Calculated properties

Calculations on BaSrZn2F8 [I-4] (evaluated at temperature T = 300 K) with r²SCAN yield a lattice thermal conductivity of 1.2 W/(m K), an isotopically pure lattice thermal conductivity of 1.2 W/(m K), a lattice thermal conductivity in 100 nm grains of 1.1 W/(m K), a lattice thermal diffusivity of 0.51 mm²/s, an isochoric heat capacity of 2.38 MJ/(m³ K) and a heat capacity weighted anharmonic linewidth percent of frequency of 7.8. With r²SCAN, we obtain for GaAl2As3 [Cc] a band gap's slope at 300 K (by thermal expansion) of 0.02 meV/K, a band gap's zero point shift (by thermal expansion) of 7 meV and a band gap's shift at 300 K (by thermal expansion) of 11 meV. Calculations on Mn2GaGe [I4mm] with r²SCAN (remark: without LO-TO splitting) yield a highest zone-center phonon of 261 cm-1. Calculations on Mn3PSe8 [R-3m] (evaluated at temperature T = 600 K) with r2SCAN+rVV10 yield a cubic forces at classical thermal displacements percent of harmonic of 26, a four phonon percent of heat carrying phonons scattering of 9 and a tunnelling percent of conductivity of 3.